Calculated properties

Formula & Symmetry & System & Method & Remark & Result \\
\hline
periclase (MgO) & - & (Ti_Mg–N_O) defect complex, q = +2, S = 1/2, approximately C_2v symmetry & HSE06 & - & net spin magnetization summed over all Mg sites 0.04 electrons; net spin magnetization summed over all N sites 0.76 electrons; net spin magnetization summed over all O sites 0.22 electrons; net spin magnetization summed over all Ti sites -0.02 electrons \\
diamond cubic Si & Fd-3m & Br_Si, charge state +2, 1 unpaired electron, free-carrier scattering neglected, defect concentration 1 × 10²⁰ cm⁻³ & r2SCAN + T-matrix and Boltzmann transport & this method missed its lab check on dopants that give free carriers; leaves out scattering by the defect's spin or reorientation; rough, as an atom is too loosely held to be harmonic & lattice thermal conductivity at 300 K with defect scattering from the mass difference only 97.9 W/m-K; lattice thermal conductivity at 300 K with defect scattering from force-constant changes only 65.2 W/m-K \\
wet-etch cleavage of the Si–As linkage in SiF3–AsH2 by OH⁻ in aqueous solution, a cluster model for arsenic-doped silicon & - & 3 extra explicit H2O, [etchant] = 1 M, associative pathway & ωB97M-V/C-PCM//B3LYP-D4 & this method missed its lab check; the change with temperature is unreliable & common logarithm of the transition-state theory (TST) rate per bond per second in 1 molar etchant at 80 °C 4.3 \\
a Ga vacancy with added 3 H near the interface of amorphous Al2O3 on amorphous InGaZnO4 & - & 2.2 Å into the amorphous InGaZnO4 from interface 1 & r²SCAN & one site in one model; includes a wider rearrangement of the stack; not checked against measurements & BE (positive if bound) vs. 3 separate interstitial H 4.7 Å into a-InGaZnO4, E_F set at the a-InGaZnO4 VBM -1.37 eV \\
O at the Σ9 symmetric tilt GB in fcc Ir with boundary plane (114) and tilt axis [1-10] & - & dopant on Ir site, 0.8 dopant atoms/nm² & PBEsol + Landauer transport & the same calculation in r2SCAN missed its lab check on pure metals' clean boundaries; a lower structure may exist; may not be converged & segregation-induced change in GB specific resistance 0.024 fΩ m²; resistance-area product 0.568 fΩ m²; mean electron reflection probability 53.9 %; Landauer–Büttiker conductance per unit area 0.9498 ×10¹⁵ S/m² \\
the aqueous cleavage of the Si-N bond of SiF3-NHSiH3 (a cluster model of silicon nitride) by H3PO4 & - & 4 further explicit waters, etchant at 1 mol/L, associative path & ωB97M-V/C-PCM//B3LYP-D4 & this method missed its lab check; the change with temperature is unreliable; another path, with a much lower barrier, may be taken instead; ωB97M-V's Si-N barriers are far below those from measured etch rates & common logarithm of the transition-state theory (TST) rate per bond per second in 1 molar etchant at 80 °C 5.2; common logarithm of the transition-state theory (TST) rate per bond per second in 1 molar etchant at 160 °C 6.5 \\
hexagonal La2O3 & P-3m1 & Ni_La, charge 0, spin 3/2, about C3v symmetry, nucleus: La with 7 O at 2.34 to 2.74 Å, 3.34 Å from the atom with the most spin, mean of 3 alike & PBEsol on HSE06 geometries & hardly checked against measurements for such a metal; the isotropic part lacks core polarization & ¹³⁹La Fermi contact hyperfine coupling -1.70 MHz; anisotropic ¹³⁹La hyperfine coupling constant b (A∥ = a + 2b) 0.46 MHz \\
4-atom Fe nanocluster on ML h-BN & - & not reacted with the substrate & rev-vdW-DF2 & the same calculation in r2SCAN+rVV10 missed its lab check; the flat form isn't level & ΔE(upright or heaped − flat-lying) -0.13 eV \\
C & Fd-3m & Al on C's site next to N on C's site, charge -1, spin 1/2, about Cs symmetry, nucleus: C with 4 C at 1.52 to 1.56 Å, 4.17 Å from the atom with the most spin, mean of 2 alike & PBEsol on HSE06 geometries & - & isotropic ¹³C hyperfine coupling constant 14.6 MHz; ¹³C anisotropic hyperfine parameter b (A∥ = a + 2b) 0.91 MHz; spin density integrated over the atom's Voronoi cell 0.011 electrons \\
bare Mo(110) surface & - & C atom (in C2H6N; bonded to 3 H and N; one of 4 alike) of the adsorbed product of the step Ti(NMe2)3* → Ti(NMe2)2* + NMe2* (earlier: Ti(NMe2)4 dissociates at its bond to NMe2), surface coverage 0.89 nm⁻² & r2SCAN on r2SCAN+rVV10 geometries & the product may have lower forms & Bader charge on C in the ground state 0.37 e; net Bader charge of the core-ionized carbon atom, core-hole charge included -0.79 e; gain in QTAIM electron population of the adsorbate due to the core hole (exaggerates the charge transfer) 0.63; max–min spread in initial-state C 1s chemical shifts among like atoms 0.57 eV \\
substitutional F at the O site in a-InGaZnO with In:Ga:Zn = 1:2:1 & - & - & HSE06 & a learned potential made the glass; not checked against measurements; a lower hop is often missed; one hop doesn't show how mobile it is & σ over sites of the minimum single-hop migration barrier, F at q = +1 0.41 eV \\
amorphous In-Ga-Zn-O (In:Ga:Zn = 2:3:1) & - & Ga atom (bonded to 4 O; 3.08 Å from the defect) at an O vacancy holding two H (charge 0; as two H on metals; the missing O was bonded to 2 In and 2 Ga; nearest metals Ga at 2.2 Å, In at 2.3 Å, In at 2.4 Å, Ga at 2.5 Å and In at 3.4 Å) & HSE06 on r2SCAN geometries & such values missed their lab check; a learned potential made the glass & nuclear quadrupole coupling constant C_Q of ⁷¹Ga 13.4 MHz \\